Relaxed structures from a DFT study of Nb on Ga's site in InGaAs2 (P-4m2)

They can include metastable forms and reference structures, such as a clean host or a free molecule. Learned potentials proposed many of the starting structures, and made any amorphous part.

A periodic cell (As128Ga63In64Nb, charge +1, net moment 1 μB), relaxed in HSE06:
256
Lattice="-16.6389 0 11.8529 16.6389 0 11.8529 0 16.6389 -11.8529" pbc="T T T"
As -0.009 14.547 -10.261
As -2.093 16.63 -7.519
As 2.079 16.583 -7.543
In -0.006 12.469 -5.933
In -4.174 16.635 -5.916
In 8.332 16.635 -5.916
As -0.001 6.238 -4.329
As -4.162 10.399 -4.332
As -0.001 10.397 -4.332
As 4.16 10.397 -4.332
As 0.001 14.549 -4.336
As 4.158 14.549 -4.336
As -8.323 14.56 -4.328
As -4.165 14.554 -4.33
As 8.323 14.554 -4.33
Ga -2.079 6.245 -2.962
Ga 2.079 6.247 -2.966
Ga -6.24 10.399 -2.963
Ga -2.083 10.403 -2.967
Ga 2.079 10.404 -2.967
Ga -6.244 14.557 -2.96
Ga -2.086 14.561 -2.965
Ga 2.079 14.562 -2.964
Ga 6.244 14.561 -2.965
Ga 10.402 14.557 -2.959
As -2.085 8.324 -1.597
As 2.079 8.324 -1.597
As -6.24 12.478 -1.594
As -2.08 12.482 -1.598
As 2.079 12.482 -1.599
As 6.238 12.482 -1.598
In -4.17 4.165 0.006
In -0.002 4.188 -0.016
In 4.16 4.188 -0.016
In -4.163 8.324 0
In -0.004 8.333 -0.01
In 4.163 8.333 -0.01
In 8.321 8.324 0
In -8.318 12.475 0
In -4.16 12.481 -0.001
In -0.001 12.485 -0.004
In 4.16 12.485 -0.004
In 8.318 12.481 -0.001
In 12.476 12.475 0
In -12.478 16.611 -0.017
In -8.31 16.634 0.006
In 12.469 16.634 0.006
As -4.193 2.08 1.595
As -0.057 2.079 1.616
As 4.215 2.08 1.616
As -8.323 6.239 1.595
As -4.167 6.244 1.596
As 8.325 6.244 1.596
As -0.009 6.252 1.592
As 4.168 6.252 1.592
As -12.479 10.393 1.592
As -8.32 10.397 1.595
As -4.161 10.402 1.595
As -0.002 10.405 1.592
As 4.16 10.405 1.592
As 8.319 10.402 1.594
As 12.478 10.396 1.595
As -12.471 14.547 1.592
As -8.314 14.555 1.596
As -4.157 14.559 1.595
As 0 14.561 1.595
As 4.159 14.561 1.595
As 8.316 14.56 1.595
As 12.472 14.555 1.596
Ga 2.079 6.309 2.938
Ga -14.56 14.49 2.937
Ga -2.15 2.08 2.989
Nb 2.079 2.08 2.964
Ga -6.247 6.241 2.966
Ga 10.405 6.241 2.966
Ga -2.091 6.251 2.963
Ga 6.25 6.251 2.963
Ga -10.399 10.393 2.961
Ga -6.24 10.399 2.963
Ga -2.082 10.406 2.961
Ga 2.079 10.423 2.955
Ga 6.24 10.406 2.961
Ga 10.399 10.399 2.963
Ga -10.389 14.548 2.963
Ga 14.548 14.548 2.963
Ga -6.234 14.558 2.966
Ga -2.079 14.561 2.963
Ga 2.079 14.566 2.962
Ga 6.237 14.561 2.963
Ga 10.392 14.558 2.966
As -6.246 4.161 4.334
As -2.093 4.168 4.334
As 2.08 4.217 4.311
As 6.251 4.169 4.334
As -10.4 8.317 4.332
As -6.243 8.32 4.332
As -2.085 8.326 4.33
As 6.243 8.326 4.33
As 10.402 8.32 4.332
As 2.079 8.353 4.332
As -14.56 12.447 4.332
As -10.396 12.473 4.33
As -6.237 12.479 4.332
As -2.08 12.482 4.332
As 2.079 12.491 4.333
As 6.239 12.482 4.332
As 10.396 12.479 4.332
As 14.554 12.473 4.33
As -10.388 16.63 4.334
In -8.326 0 5.93
In -0.029 -0.001 5.943
In 4.187 -0.001 5.943
In -12.48 4.16 5.925
In -8.326 4.16 5.93
In -4.174 4.163 5.937
In -0.029 4.161 5.943
In 4.187 4.162 5.943
In 8.332 4.163 5.937
In 12.484 4.16 5.93
In -12.479 8.317 5.926
In -8.322 8.319 5.928
In -4.165 8.322 5.926
In -0.006 8.329 5.92
In 4.164 8.329 5.92
In 8.323 8.322 5.926
In 12.48 8.319 5.928
In 16.638 8.317 5.926
In -12.475 12.47 5.92
In -8.316 12.477 5.926
In -4.158 12.48 5.928
In -0.001 12.482 5.926
In 4.16 12.482 5.926
In 8.317 12.48 5.928
In 12.474 12.477 5.926
As -12.479 2.08 7.521
As -8.323 2.08 7.525
As -4.164 2.08 7.524
As 0.004 2.08 7.525
As 4.155 2.08 7.525
As 8.323 2.08 7.524
As 12.481 2.08 7.525
As -12.48 6.238 7.524
As -8.323 6.239 7.525
As -4.165 6.244 7.523
As 0.001 6.25 7.517
As 4.158 6.25 7.517
As 8.323 6.244 7.523
As 12.481 6.239 7.525
As -8.319 10.399 7.521
As -4.162 10.4 7.521
As -0.001 10.402 7.521
As 4.16 10.402 7.521
As 8.32 10.4 7.521
As -4.158 14.56 7.525
As -0.001 14.561 7.524
As 4.159 14.561 7.524
Ga -10.403 2.08 8.89
Ga -6.244 2.08 8.894
Ga -2.088 2.08 8.893
Ga 2.079 2.08 8.9
Ga 6.246 2.08 8.893
Ga 10.403 2.08 8.894
Ga 14.561 2.08 8.89
Ga -10.402 6.245 8.891
Ga -6.244 6.242 8.893
Ga -2.086 6.238 8.888
Ga 2.079 6.237 8.889
Ga 6.244 6.238 8.888
Ga 10.402 6.242 8.893
Ga -10.398 10.403 8.886
Ga -6.24 10.399 8.89
Ga -2.083 10.396 8.886
Ga 2.079 10.395 8.885
Ga 6.241 10.396 8.886
Ga -2.079 14.554 8.891
Ga 2.079 14.552 8.887
Ga 6.237 14.554 8.891
As -10.39 0.002 10.262
As -6.238 -0.001 10.258
As -2.079 0 10.256
As 2.079 -0.001 10.258
As 6.237 0 10.256
As 10.396 -0.001 10.258
As -14.56 4.156 10.255
As -10.39 4.159 10.262
As -6.238 4.161 10.258
As -2.079 4.16 10.256
As 2.079 4.161 10.258
As 6.237 4.16 10.256
As 10.396 4.161 10.258
As 14.548 4.158 10.262
As -10.395 8.324 10.256
As -6.24 8.321 10.259
As -2.08 8.317 10.255
As 2.079 8.317 10.254
As 6.238 8.317 10.255
As 10.398 8.321 10.259
As -6.241 12.478 10.259
As -2.085 12.475 10.256
As 2.079 12.475 10.256
As 6.244 12.475 10.256
In -0.001 8.314 11.849
In 4.159 8.314 11.849
In -0.004 12.466 11.843
In 4.163 12.466 11.843
In -0.002 16.611 11.836
In -4.158 -0.001 11.853
In -0.001 0 11.854
In 4.16 0 11.854
In 8.316 -0.001 11.853
In -8.31 4.165 11.859
In -4.158 4.16 11.854
In -0.001 4.159 11.854
In 4.16 4.16 11.854
In 8.316 4.161 11.853
In -4.159 8.318 11.852
In 8.318 8.318 11.852
As -8.287 2.08 13.447
As -4.149 2.08 13.447
As 0.002 2.08 13.447
As 4.156 2.08 13.447
As 8.307 2.08 13.447
As -4.157 6.239 13.447
As 0 6.238 13.448
As 4.159 6.238 13.448
As -0.002 10.393 13.445
Ga -10.33 2.08 14.842
Ga -6.217 2.08 14.824
Ga -2.074 2.08 14.818
Ga 2.079 2.08 14.816
Ga 6.232 2.08 14.818
Ga 10.375 2.08 14.824
Ga -2.079 6.238 14.816
Ga 2.079 6.233 14.815
Ga 6.237 6.238 14.816
Ga -2.082 10.393 14.814
Ga 2.079 10.376 14.808
As -6.234 -0.001 16.187
As -2.079 0.001 16.185
As 2.079 0.003 16.185
As 6.237 0.001 16.185
As 10.393 -0.001 16.187
As -6.234 4.161 16.187
As -2.079 4.159 16.185
As 2.079 4.157 16.185
As 6.237 4.159 16.185
As -2.08 8.316 16.185
As 2.079 8.308 16.186
In -4.155 0 17.783
In 0 -0.001 17.778
In 4.159 0 17.779
In 0 4.16 17.778
As -0.002 2.08 19.374
Ga 2.079 2.08 20.732
As -2.091 0.001 22.115
As 2.079 0.004 22.107

A periodic cell (As128Ga63In64Nb, net moment 2 μB), relaxed in HSE06:
256
Lattice="-16.6389 0 11.8529 16.6389 0 11.8529 0 16.6389 -11.8529" pbc="T T T"
As 0 14.554 -10.257
Ga -2.081 14.559 -8.89
As 2.08 16.566 -7.498
In -0.001 8.318 -5.926
In -4.16 12.479 -5.927
In -0.004 12.475 -5.925
In -0.012 16.624 -5.915
In 4.171 16.625 -5.914
As 0 6.24 -4.331
As -4.161 10.4 -4.332
As -0.002 10.397 -4.33
As 4.16 10.397 -4.33
As -0.007 14.549 -4.321
As 4.166 14.548 -4.321
As -8.317 14.555 -4.335
As -4.161 14.558 -4.331
As 8.32 14.558 -4.33
Ga 2.079 6.239 -2.96
Ga -6.24 10.399 -2.963
Ga -2.082 10.399 -2.963
Ga 2.079 10.399 -2.963
Ga 6.241 10.399 -2.963
Ga -6.24 14.557 -2.964
Ga -2.086 14.555 -2.957
Ga 2.079 14.558 -2.961
Ga 6.245 14.555 -2.957
Ga 10.398 14.557 -2.963
As -2.081 8.321 -1.596
As 2.079 8.32 -1.594
As -6.24 12.478 -1.594
As -2.084 12.477 -1.591
As 2.079 12.478 -1.594
As 6.242 12.477 -1.592
As -10.389 16.632 -1.606
In -0.016 4.172 -0.012
In -8.317 8.321 0.003
In -4.16 8.319 0
In -0.001 8.322 -0.001
In 4.161 8.322 -0.001
In 8.319 8.319 0
In -8.32 12.479 0
In -4.162 12.478 0.003
In -0.001 12.481 0
In 4.16 12.481 0
In 8.321 12.477 0.003
In 12.478 12.479 0
In -12.465 16.627 -0.012
In -8.316 16.636 -0.002
In 12.474 16.636 -0.001
As -4.196 2.08 1.59
As -0.075 2.08 1.571
As 4.233 2.08 1.571
As -8.32 6.239 1.595
As -4.161 6.24 1.596
As 0 6.246 1.596
As 4.159 6.246 1.596
As 8.32 6.24 1.595
As -12.479 10.396 1.594
As -8.32 10.401 1.596
As -4.16 10.398 1.597
As -0.001 10.403 1.594
As 4.159 10.402 1.594
As 8.319 10.398 1.596
As 12.478 10.4 1.596
As -12.48 14.553 1.596
As -8.319 14.558 1.595
As -4.16 14.559 1.595
As -0.001 14.56 1.595
As 4.159 14.56 1.595
As 8.318 14.559 1.596
As 12.478 14.559 1.595
Ga -2.131 2.08 2.957
Nb 2.079 2.08 2.963
Ga -10.4 6.239 2.963
Ga -6.241 6.238 2.963
Ga -2.081 6.241 2.963
Ga 6.24 6.24 2.963
Ga 10.4 6.239 2.963
Ga 2.08 6.29 2.969
Ga -10.401 10.398 2.963
Ga -6.24 10.399 2.963
Ga -2.079 10.401 2.964
Ga 2.079 10.42 2.961
Ga 6.238 10.4 2.964
Ga 10.399 10.399 2.963
Ga 14.559 10.399 2.963
Ga -14.559 14.509 2.968
Ga -10.399 14.559 2.963
Ga -6.239 14.56 2.963
Ga -2.08 14.56 2.964
Ga 2.079 14.566 2.963
Ga 6.238 14.559 2.964
Ga 10.398 14.559 2.963
As -2.086 0 4.33
As -6.243 4.16 4.333
As -2.086 4.16 4.33
As 6.245 4.159 4.33
As -10.4 8.319 4.331
As -6.239 8.319 4.33
As -2.081 8.321 4.332
As 6.24 8.32 4.331
As 10.397 8.319 4.33
As 2.079 8.354 4.337
As -14.56 12.445 4.337
As -10.399 12.479 4.331
As -6.242 12.479 4.33
As -2.08 12.48 4.332
As 2.079 12.491 4.333
As 6.239 12.479 4.332
As 10.4 12.479 4.33
As 14.558 12.479 4.331
As 2.079 4.233 4.355
In -4.162 -0.002 5.927
In 8.321 -0.002 5.927
In -12.48 4.16 5.928
In -8.322 4.161 5.927
In -4.162 4.161 5.928
In -0.012 4.175 5.938
In 4.171 4.174 5.938
In 8.321 4.161 5.928
In 12.48 4.161 5.927
In -12.479 8.318 5.927
In -8.319 8.322 5.923
In -4.16 8.32 5.927
In -0.003 8.323 5.928
In 4.163 8.323 5.928
In 8.319 8.319 5.927
In 12.477 8.322 5.924
In -12.477 12.475 5.927
In -8.32 12.48 5.926
In -4.162 12.477 5.924
In -0.001 12.48 5.928
In 4.16 12.48 5.927
In 8.321 12.476 5.924
In 8.317 16.637 5.927
As -12.481 2.08 7.522
As -8.319 2.079 7.52
As -4.16 2.079 7.521
As 0 2.08 7.517
As 4.158 2.08 7.518
As 8.318 2.079 7.521
As 12.477 2.08 7.521
As -12.48 6.24 7.522
As -8.318 6.243 7.518
As -4.161 6.241 7.522
As 4.166 6.25 7.532
As 8.32 6.24 7.523
As 12.476 6.243 7.518
As -0.007 6.25 7.533
As -8.32 10.4 7.521
As -4.161 10.399 7.521
As -0.002 10.402 7.524
As 4.16 10.401 7.524
As 8.32 10.398 7.521
As -4.163 14.556 7.518
As -0.001 14.559 7.523
As 4.159 14.559 7.522
Ga -14.56 2.08 8.893
Ga -10.399 2.08 8.886
Ga -6.239 2.08 8.889
Ga -2.079 2.08 8.887
Ga 2.079 2.08 8.887
Ga 6.238 2.08 8.888
Ga 10.397 2.08 8.889
Ga 14.557 2.08 8.887
Ga -10.396 6.246 8.883
Ga -6.24 6.241 8.889
Ga -2.086 6.243 8.896
Ga 2.08 6.24 8.893
Ga 6.245 6.243 8.896
Ga 10.399 6.241 8.89
Ga 14.555 6.246 8.883
Ga -6.241 10.399 8.889
Ga -2.083 10.4 8.89
Ga 2.08 10.4 8.89
Ga 6.241 10.399 8.89
Ga -2.085 14.553 8.884
Ga 2.079 14.56 8.892
Ga 6.243 14.553 8.883
As -10.389 4.166 10.246
As 14.547 4.167 10.247
As -2.092 16.633 10.247
As -6.237 -0.001 10.255
As -2.08 0 10.257
As 2.079 0.001 10.257
As 6.238 0 10.258
As 10.396 -0.001 10.256
As -14.56 4.159 10.262
As -6.237 4.161 10.255
As -2.08 4.159 10.257
As 2.079 4.159 10.257
As 6.239 4.159 10.258
As 10.396 4.161 10.256
As -10.399 8.321 10.257
As -6.241 8.32 10.258
As -2.084 8.322 10.261
As 2.079 8.32 10.259
As 6.243 8.322 10.262
As 10.399 8.32 10.259
As -6.24 12.478 10.259
As -2.082 12.478 10.257
As 2.079 12.479 10.258
As 6.24 12.478 10.257
In -12.465 4.171 11.84
In -0.016 16.628 11.841
In -4.159 -0.001 11.853
In -0.001 0 11.852
In 4.159 0 11.853
In 8.317 -0.001 11.853
In -8.316 4.163 11.851
In -4.159 4.16 11.852
In -0.001 4.16 11.852
In 4.159 4.159 11.852
In 8.318 4.16 11.853
In 12.474 4.163 11.852
In -4.163 8.321 11.855
In -0.002 8.318 11.852
In 4.16 8.318 11.852
In -0.002 12.477 11.852
In 4.16 12.477 11.852
As -8.285 2.08 13.442
As -4.149 2.08 13.447
As 0.002 2.08 13.447
As 4.156 2.08 13.447
As 8.307 2.079 13.447
As -4.16 6.24 13.448
As -0.001 6.238 13.448
As 4.159 6.238 13.448
As -0.001 10.396 13.446
Ga -10.349 2.08 14.81
Ga -6.22 2.08 14.819
Ga -2.074 2.08 14.817
Ga 2.079 2.08 14.817
Ga 6.231 2.08 14.817
Ga 10.378 2.08 14.819
Ga -2.08 6.239 14.816
Ga 2.079 6.233 14.815
Ga 2.079 10.379 14.813
As -10.394 0 16.183
As -6.237 0 16.185
As -2.08 0 16.185
As 2.079 0.003 16.186
As 6.237 0 16.185
As 10.396 -0.001 16.185
As -6.237 4.16 16.185
As -2.08 4.16 16.185
As 2.079 4.157 16.186
As 6.237 4.16 16.185
As -2.081 8.319 16.184
As 2.079 8.308 16.185
In -4.159 -0.001 17.78
In -0.001 0 17.781
In 4.159 0 17.781
In -0.001 4.16 17.78
As 0 2.08 19.375
As 2.079 0.001 22.115

A periodic cell (As128Ga63In64Nb, charge +1, net moment 1 μB), relaxed in DD-r2SCAN (8% exact exchange):
256
Lattice="-16.578 0 11.8196 16.578 0 11.8196 0 16.578 -11.8196" pbc="T T T"
As -0.009 14.493 -10.228
As 2.071 16.515 -7.52
As -2.085 16.57 -7.501
In -0.006 12.423 -5.916
In -4.158 16.575 -5.899
In -0.029 16.574 -5.892
In 4.172 16.574 -5.892
In 8.302 16.574 -5.899
As 0 6.215 -4.313
As -4.146 10.361 -4.316
As -0.001 10.358 -4.316
As 4.145 10.358 -4.316
As -8.292 14.506 -4.312
As -4.15 14.501 -4.313
As 0 14.494 -4.318
As 4.143 14.494 -4.318
As 8.293 14.501 -4.313
Ga -2.071 6.223 -2.954
Ga 2.072 6.223 -2.957
Ga -6.217 10.361 -2.955
Ga -2.075 10.365 -2.959
Ga 2.072 10.365 -2.959
Ga -6.221 14.503 -2.951
Ga -2.079 14.507 -2.955
Ga 2.072 14.508 -2.955
Ga 6.222 14.507 -2.955
Ga 10.364 14.503 -2.951
As -2.078 8.293 -1.596
As 2.072 8.293 -1.596
As -6.217 12.432 -1.593
As -2.072 12.435 -1.597
As 2.072 12.436 -1.597
As 6.216 12.436 -1.597
In -4.155 4.15 0.006
In -0.005 4.172 -0.018
In 4.148 4.172 -0.018
In -4.147 8.293 0.001
In -0.004 8.302 -0.01
In 4.147 8.302 -0.01
In 8.291 8.293 0.001
In -8.287 12.429 0.001
In -4.144 12.435 -0.001
In -0.001 12.439 -0.003
In 4.145 12.439 -0.003
In 8.288 12.435 -0.001
In 12.431 12.429 0.001
In -12.43 16.55 -0.017
In -8.279 16.573 0.006
In 12.423 16.573 0.006
As -4.181 2.072 1.593
As -0.064 2.072 1.61
As 4.207 2.072 1.61
As -8.292 6.216 1.594
As -4.151 6.221 1.596
As -0.009 6.229 1.592
As 4.152 6.229 1.592
As 8.294 6.221 1.596
As -12.432 10.355 1.592
As -8.289 10.358 1.594
As -4.145 10.364 1.594
As -0.002 10.367 1.592
As 4.145 10.367 1.592
As 8.289 10.364 1.594
As 12.433 10.358 1.594
As -12.426 14.493 1.592
As -8.283 14.501 1.596
As -4.142 14.506 1.594
As 0 14.507 1.594
As 4.144 14.507 1.594
As 8.286 14.506 1.594
As 12.427 14.502 1.596
Ga 2.071 6.289 2.932
Ga 2.072 10.386 2.947
Ga -14.506 14.433 2.932
Ga -2.145 2.072 2.979
Nb 2.071 2.072 2.955
Ga -10.363 6.215 2.955
Ga -6.224 6.218 2.957
Ga -2.083 6.227 2.955
Ga 6.226 6.227 2.955
Ga 10.367 6.218 2.957
Ga -10.36 10.355 2.953
Ga -6.217 10.361 2.955
Ga -2.074 10.367 2.953
Ga 6.217 10.368 2.953
Ga 10.361 10.361 2.955
Ga -10.351 14.495 2.955
Ga -6.211 14.504 2.958
Ga -2.071 14.507 2.955
Ga 2.072 14.513 2.954
Ga 6.215 14.507 2.955
Ga 10.354 14.505 2.957
Ga 14.495 14.495 2.955
As -6.223 4.146 4.319
As -2.085 4.153 4.319
As 2.071 4.207 4.3
As 6.228 4.153 4.319
As -10.362 8.286 4.316
As -6.22 8.289 4.316
As -2.077 8.295 4.314
As 2.072 8.325 4.317
As 6.22 8.295 4.314
As 10.363 8.289 4.316
As -14.506 12.398 4.317
As -10.357 12.427 4.314
As -6.214 12.433 4.316
As -2.072 12.436 4.316
As 2.072 12.445 4.317
As 6.216 12.437 4.316
As 10.358 12.433 4.316
As 14.501 12.428 4.314
As -10.349 16.569 4.319
In -8.295 0 5.914
In -12.434 4.145 5.909
In -8.295 4.145 5.914
In -4.158 4.148 5.921
In -0.029 4.149 5.928
In 4.172 4.149 5.928
In 8.302 4.148 5.92
In 12.439 4.145 5.914
In -12.433 8.286 5.91
In -8.291 8.288 5.911
In -4.149 8.291 5.91
In -0.006 8.299 5.904
In 4.149 8.299 5.904
In 8.293 8.292 5.909
In 12.435 8.288 5.911
In 16.577 8.286 5.91
In -12.429 12.423 5.904
In -8.285 12.431 5.91
In -4.143 12.434 5.911
In -0.001 12.436 5.91
In 4.145 12.436 5.91
In 8.287 12.434 5.911
In 12.429 12.431 5.909
As -12.433 2.072 7.504
As -8.292 2.072 7.508
As -4.149 2.072 7.507
As 0.004 2.072 7.507
As 4.139 2.072 7.507
As 8.292 2.072 7.506
As 12.436 2.072 7.507
As -12.434 6.215 7.506
As -8.292 6.216 7.507
As -4.15 6.221 7.507
As 0 6.228 7.502
As 4.143 6.228 7.502
As 8.293 6.222 7.506
As 12.435 6.216 7.507
As -8.288 10.36 7.504
As -4.146 10.362 7.504
As -0.001 10.364 7.504
As 4.145 10.364 7.504
As 8.29 10.362 7.503
As -4.143 14.506 7.507
As 0 14.507 7.507
As 4.144 14.508 7.507
Ga -10.364 2.072 8.865
Ga -6.221 2.072 8.869
Ga -2.079 2.072 8.868
Ga 2.072 2.072 8.875
Ga 6.222 2.072 8.867
Ga 10.365 2.072 8.869
Ga 14.508 2.072 8.865
Ga -10.363 6.223 8.866
Ga -6.221 6.219 8.869
Ga -2.079 6.215 8.865
Ga 2.072 6.214 8.865
Ga 6.222 6.215 8.864
Ga 10.364 6.219 8.868
Ga -10.359 10.365 8.861
Ga -6.217 10.361 8.865
Ga -2.075 10.358 8.861
Ga 2.072 10.357 8.861
Ga 6.219 10.358 8.861
Ga -2.071 14.499 8.866
Ga 2.072 14.499 8.863
Ga 6.215 14.5 8.866
As -10.35 0.001 10.228
As -6.214 -0.001 10.226
As -2.071 0 10.224
As 2.072 -0.001 10.226
As 6.214 0 10.223
As 10.358 -0.001 10.226
As -14.506 4.14 10.223
As -10.35 4.144 10.228
As -6.214 4.145 10.226
As -2.071 4.144 10.224
As 2.072 4.145 10.226
As 6.214 4.144 10.223
As 10.358 4.145 10.226
As 14.494 4.144 10.228
As -10.357 8.293 10.224
As -6.217 8.29 10.227
As -2.072 8.287 10.223
As 2.072 8.286 10.223
As 6.216 8.287 10.223
As 10.36 8.29 10.226
As -6.218 12.432 10.227
As -2.077 12.429 10.224
As 2.072 12.429 10.223
As 6.221 12.429 10.224
In -4.142 -0.001 11.82
In -0.001 0 11.821
In 4.145 0 11.821
In 8.286 -0.001 11.82
In -8.279 4.15 11.826
In -4.143 4.145 11.82
In -0.001 4.144 11.821
In 4.145 4.144 11.821
In 8.286 4.145 11.82
In -4.144 8.287 11.819
In -0.001 8.283 11.816
In 4.145 8.283 11.816
In 8.288 8.287 11.819
In -0.004 12.42 11.81
In 4.148 12.42 11.81
In -0.005 16.55 11.802
As -8.254 2.072 13.413
As -4.133 2.072 13.413
As 0.003 2.072 13.413
As 4.141 2.072 13.413
As 8.277 2.072 13.412
As -4.142 6.216 13.414
As 0 6.215 13.414
As 4.144 6.215 13.414
As -0.002 10.355 13.411
Ga -10.29 2.072 14.798
Ga -6.192 2.072 14.783
Ga -2.066 2.072 14.776
Ga 2.072 2.072 14.775
Ga 6.209 2.072 14.776
Ga 10.336 2.072 14.783
Ga -2.071 6.215 14.775
Ga 2.072 6.209 14.774
Ga 2.072 10.336 14.766
Ga -2.074 10.355 14.773
As -6.211 -0.001 16.138
As -2.071 0 16.136
As 2.072 0.003 16.136
As 6.215 0.001 16.136
As 10.355 -0.001 16.138
As -6.211 4.146 16.138
As -2.071 4.144 16.136
As 2.072 4.141 16.136
As 6.215 4.144 16.136
As -2.072 8.286 16.136
As 2.072 8.277 16.137
In -4.139 -0.001 17.733
In 0 -0.001 17.729
In 4.144 -0.001 17.729
In 0 4.145 17.729
As -0.001 2.072 19.324
Ga 2.072 2.072 20.675
As -2.084 0.001 22.048
As 2.072 0.004 22.043
